Calculated properties

## V2CaO6 (space group C2/m, No. 12)
PBEsol results
Θ_D (elastic): 398.8 K